First-principles data

At the r2SCAN+rVV10 level, layered hexagonal Al0.67Sc0.33N doped with 16.7 cat% B, held flat (film constrained in plane to the (0001) net of the wurtzite phase, equibiaxial strain +3%, alloy modeled by one Al24Sc16B8N48 SQS) (remark: the same calculation in HSE06 missed its lab check) shows a theoretical VBM–CBM gap (counting any defect levels) of 1.8 eV.
According to HSE06 on r2SCAN+rVV10 geometries, polar orthorhombic Hf0.5Zr0.5O2 (space group Pca2_1) with 6.25% of the cations replaced by In and 6.25% by Ta (stress-free, Hf14Zr14In2Ta2O64 SQS supercell, one configuration) (remark: not checked against measurements) has a theoretical VBM–CBM gap (counting any defect levels) of 5.3 eV.
At the HSE06 on r2SCAN+rVV10 geometries level, antipolar orthorhombic Pbca ZrO2 (on a (111) polar-phase template at -2% epitaxial strain, each phase in its own minimum-energy orientation) (remark: not checked against measurements) shows a theoretical VBM–CBM gap of 5.5 eV.
According to r2SCAN meta-GGA, HfO2 in the tetragonal P42/nmc phase with 12.5% titanium substitution on the cation sublattice (coherent with the (001) plane of the polar phase at +2% biaxial strain, in its own most stable orientation, one SQS supercell (Hf28Ti4O64)) (remark: not checked against measurements; the tetragonal cell is distorted, and is tetragonal only on average) has a theoretical VBM–CBM gap (counting any defect levels) of 3.7 eV.
At the rev-vdW-DF2 level, a bilayer of H-MoSTe (S-Mo-Te from the bottom) on WSe2 in AbA BcB stacking (stacking notation starts at the bottom, capitals mark anions, common in-plane lattice imposed on the layers) (remark: not checked against measurements) shows a theoretical VBM–CBM gap of 0.4 eV.
According to HSE06 hybrid DFT, wurtzite AlN co-doped with Be (12.5% of cation sites) and Si (12.5% of cation sites) (stress-free, Al36Be6Si6N48 SQS supercell, one configuration) (remark: this method missed its lab check) has a theoretical VBM–CBM gap (counting any defect levels) of 5.0 eV.
At the r2SCAN+rVV10 level, antipolar Pbca-ZrO2 with 9.38% of the host cations replaced by cadmium and 4.69% of the oxygen sites left vacant to compensate (stress-free, Zr29Cd3O61 SQS supercell, one configuration) (remark: not checked against measurements) shows a theoretical VBM–CBM gap (counting any defect levels) of 3.6 eV.
According to HSE06 on r2SCAN+rVV10 geometries, polar orthorhombic Hf0.5Zr0.5O2 (space group 29) with a cation-site Ti fraction of 3.12% (σ = 0, Zr16Hf15TiO64 SQS (one configuration), homogeneous P reversal through Pbcm, O anions traversing the metal planes) has a theoretical VBM–CBM gap (at the transition state) of 4.8 eV.
At the HSE06 on r2SCAN+rVV10 geometries level, vacancy-compensated Al-doped Pca2₁ ZrO2, Al on 6.25% of cation sites and vacancies on 1.56% of O sites ((001)-oriented film at +1% epitaxial strain, biaxial, one Zr30Al2O63 special quasirandom structure, uniform switching in which polar layers become spacers and vice versa) shows a theoretical VBM–CBM gap (at the transition state) of 5.1 eV.
At the HSE06 on r2SCAN+rVV10 geometries level, charge-compensated Y/Gd co-doped polar orthorhombic Hf0.5Zr0.5O2 (Pca2_1) with Y on 3.12% and Gd on 3.12% of cation sites and vacancies on 1.56% of O sites (stress-free, Hf15Zr15YGdO63 SQS supercell, one configuration) (remark: not checked against measurements; 4f levels left out) shows a theoretical VBM–CBM gap (counting any defect levels) of 4.9 eV.
At the HSE06 on r2SCAN+rVV10 geometries level, wurtzite AlN co-doped with Ca (25% of cation sites) and Si (25% of cation sites) (cell relaxed to zero stress, single Al24Ca12Si12N48 SQS, all units switched together via the layered hexagonal phase) shows a theoretical VBM–CBM gap (at the transition state) of 3.1 eV.
At the HSE06 on r2SCAN+rVV10 geometries level, polar orthorhombic Hf0.5Zr0.5O2 (space group 29) with a cation-site Ti fraction of 6.25% ((111)-oriented film at -1% epitaxial strain, biaxial, one Hf15Zr15Ti2O64 special quasirandom structure, uniform switching in which polar layers become spacers and vice versa) (remark: another path to the same state is lower) shows a theoretical VBM–CBM gap (at the transition state) of 5.1 eV.
At the HSE06 on r2SCAN+rVV10 geometries level, polar orthorhombic (Pca21) Hf0.5Zr0.5O2 with Ca on 3.12% of the cation sites and compensating vacancies on 1.56% of the O sites ((111) film at +3% biaxial strain, one quasi-random Zr16Hf15CaO63 cell, lowest unconstrained path found for polarization reversal in 32 formula units) (remark: the saddle is unconfirmed) shows a theoretical VBM–CBM gap (at the transition state) of 5.6 eV.
At the r2SCAN+rVV10 level, oxygen-deficient Y-doped rutile TiO2 (2 Ti-site Y and 1 O vacancy in 8 f.u.) (minimum-energy arrangement among those tried, cell and ions relaxed to zero stress, Imm2) (remark: not checked against measurements) shows a theoretical VBM–CBM gap of 3.0 eV.
At the r2SCAN+rVV10 level, layered hexagonal AlN doped with 33.3 cat% In, held flat (film constrained in plane to the (0001) net of the wurtzite phase, equibiaxial strain +2%, alloy modeled by one Al32In16N48 SQS) (remark: the same calculation in HSE06 missed its lab check) shows a theoretical VBM–CBM gap (counting any defect levels) of 2.1 eV.
According to HSE06 on r2SCAN+rVV10 geometries, monoclinic HfO2 (P21/c) alloyed with Sc and Nb at 3.12% and 3.12% of the metal sites, respectively (stress-free, Hf30ScNbO64 SQS supercell, one configuration) (remark: not checked against measurements) has a theoretical VBM–CBM gap (counting any defect levels) of 4.5 eV.